Formula	Symmetry	Case	Functional	Remark	Result
Langmuir-Hinshelwood step hfac* + H$_{2}$O* → Hhfac* + OH* on Ir(111)	-	Hhfac: hexafluoroacetylacetone (enol), hfac: hexafluoroacetylacetonate	harmonic transition-state theory on rev-vdW-DF2	this method missed its lab check on barriers; a lower minimum lies just before the saddle	200 °C forward rate constant per site at unit coverages, log10(k/s⁻¹) 9.2; 300 °C forward rate constant per site at unit coverages, log10(k/s⁻¹) 9.6; 400 °C forward rate constant per site at unit coverages, log10(k/s⁻¹) 9.9
gas-phase reaction InMe2F → InMe2 + F	-	-	ωB97M-V//PBE0-D3(BJ)	not checked against measurements	bond dissociation enthalpy at 298 K 508.9 kJ/mol; Gibbs free energy of reaction at 298 K and 1 bar 469 kJ/mol; Gibbs free energy of reaction at 500 K and 1 bar 441 kJ/mol; Gibbs free energy of reaction at 700 K and 1 bar 413 kJ/mol
alpha-quartz SiO2	P3221	As on Si's site next to interstitial H, net spin 1 μB at charge +1 and 0 μB at charge 0, in a metastable form at charge +1	DD-r2SCAN	it has rearranged away from the named sites; one charge is never the lowest (negative U)	transition level ε(+/0) measured from the VBM 3.24 eV; transition level ε(+/0) measured down from the CBM 7.34 eV
Pd$_{2}$LaSi$_{2}$	I4/mmm	-	r2SCAN + SOC	not checked against measurements	total Fermi surface area, summed over both spins 24.8 Å⁻²; ⟨v$_{F}$⟩ 6.71 ×10⁵ m/s; g(E$_{F}$), electronic density of states per atom at the Fermi level 0.450 states/(eV atom)
Σ3 (112)[1$\bar{1}$0] symmetric tilt grain boundary of CsCl-structured NiAl with substitutional Co on Al sites	-	1.24 solute atoms/nm²	RPBE	not checked against measurements	energy of segregation from the same kind of site in bulk NiAl to the most stable site (negative if bound) -0.37 eV
Σ35 (513)[11-2] symmetric tilt grain boundary in CsCl-type IrAl	-	-	PBEsol + Landauer transport	the same calculation in r2SCAN missed its lab check on pure metals' clean boundaries; may not be converged	area-specific resistance 7.39 fΩ m²; mean electron reflectance 70.8 %; specific Landauer conductance (per unit area) 0.09579 ×10¹⁵ S/m²
La-Ta co-doped m-Hf$_{0.5}$Zr$_{0.5}$O$_{2}$ (P21/c), 12.5 cat% La and 12.5 cat% Ta	-	stress-free, Hf$_{12}$Zr$_{12}$La$_{4}$Ta$_{4}$O$_{64}$ SQS supercell, one configuration	r2SCAN+rVV10	-	mean static relative permittivity at constant strain 21.4; smallest principal component of the clamped static dielectric tensor 16.9; middle eigenvalue of the static dielectric tensor at fixed strain 22.6; largest eigenvalue of the static dielectric tensor at fixed strain 24.6
hydrogenated amorphous silicon carbon nitride (SiCN:H) with 21 at.% H (model composition Si$_{46}$N$_{32}$C$_{26}$H$_{28}$)	-	reaction Si-N + HF → Si-F + H-N of one molecule with one Si-N bond, attack at Si bearing 3 N and 1 C, one 1.79 Å bond chosen as representative, leaving N attached to 3 Si with its other bonds 116° and 120° from it	r2SCAN+rVV10	barely checked against measurements; the glass is a bond-switching model; this glass's gap and easiest reactions may be those of defects; probably about 0.2 eV too low, to judge by coupled cluster on molecules; the attacked bond doesn't fully break; a higher saddle may lie on the way	transition state energy E$_{TS}$ (referenced to the free gas and pristine glass) 0.76 eV; reaction barrier measured from the molecule's most stable state beside the bond 1.51 eV
clean Ta-terminated θ-TaN(0001) surface with an adsorbed Cu_4 cluster	-	putative global minimum, unreacted with the surface	RPBE	the same calculation in r2SCAN+rVV10 missed its lab check	energy per atom to break the cluster up completely into isolated adatoms on the surface 0.10 eV; adatom detachment energy (one atom, final state an isolated adatom) 0.16 eV; E$_{form}$ per atom (vs. bulk metal) -0.35 eV; average binding energy per atom of the supported cluster, free-atom reference (positive = bound) 3.39 eV; energy cost of dividing into two surface-bound clusters with 2 and 2 atoms 0.27 eV
AsH$_{3}$ on a single free h-BN sheet	-	non-dissociative adsorption, θ = 0.74 nm⁻²	r2SCAN+rVV10	-	net atoms-in-molecules (Bader) charge on the adsorbate 0.00 e; vacuum energy level shift on adsorption 0.01 eV
freestanding (001)-oriented monoclinic ZrO$_{2}$ (P21/c) thin film with a thickness of 2 cation layers	-	with 2 adsorbed H$_{2}$O per face in a 27 Å² surface unit cell	r2SCAN on r2SCAN+rVV10 geometries	the same calculation in r2SCAN+rVV10 missed its lab check	surface energy (mean of both faces, relative to the crystal and free H2O at 0 K) -0.09 J m⁻²; reaction energy per H$_{2}$O taken up by the bare film (negative if exothermic) -1.592 eV
O vacancy in the near-interface region of SiO$_{2}$ on polar-face GaN	-	depth 3.6 Å in a-SiO$_{2}$ from interface 1 with the Ga face (0001) of GaN, site with 2 Si neighbours	HISS	one site in one model; a nearby site is lower; a lower state of another sort isn't counted; not converged with the cell's size; the same calculation in HSE06 missed its lab check	E(+2/0) − E$_{V}$, with E$_{V}$ of GaN 2.97 eV
Ga-Zn-O in the amorphous phase (Ga:Zn at. ratio 1:5)	-	O atom (bonded to 1 Ga and 2 Zn; 3.13 Å from the defect) at an O vacancy (charge +2; the missing O was bonded to 1 Ga and 2 Zn; nearest metals Zn at 2.3 Å, Zn at 2.6 Å, Zn at 2.7 Å, Zn at 2.7 Å and Ga at 3.1 Å)	HSE06 on r2SCAN geometries	such values missed their lab check; a learned potential made the glass; includes a lasting rearrangement of the glass	¹⁷O C_Q 4.79 MHz
rhenium solute at the Σ5 (310)[001] coincidence-site-lattice symmetric tilt boundary in bcc molybdenum	-	solute coverage of one atom per 0.78 nm²	PBEsol	only its sign in r2SCAN was checked against measurements	effect of solute on work of separation, per solute atom, Rice-Wang (positive = cohesion-enhancing, negative = embrittling), ground-state solute site on either fracture surface 0.16 eV
tetragonal (P42/nmc) phase of HfO$_{2}$ doped with Be on 3.12% of cation sites, with 1.56% of the O sites vacant for charge compensation	-	stress-free, Hf$_{31}$BeO$_{63}$ SQS supercell, one configuration	HSE06	not checked against measurements; the tetragonal cell is distorted, and is tetragonal only on average; the cell is held, and may deform if free	ε$_{∞}$ (mean) 4.36
TiO$_{2}$:Pb (rutile, 1 Pb_Ti + 1 V_O in 12 f.u.)	-	cell relaxed to zero stress, most favorable configuration found, in space group Pm	DD-PBE0 on r2SCAN+rVV10 geometries	not checked against measurements; the rutile cell is partly reconstructed; the rutile cell can't hold a distortion that may lower it	calculated energy gap 3.20 eV